First-principles data

Calculations on Zn4Te3Se [P-43m] with r2SCAN yield a band gap at 300 K in r2SCAN+rVV10 of 1.44 eV.

Calculations on orthorhombic SrCaZnAs2 [Cmc21] with r2SCAN yield a band gap at 300 K in r2SCAN+rVV10 of 0.98 eV.

Calculations on cubic Cd3ZnTe4 [P-43m] with r2SCAN yield a band gap at 300 K in r2SCAN+rVV10 of 1.17 eV.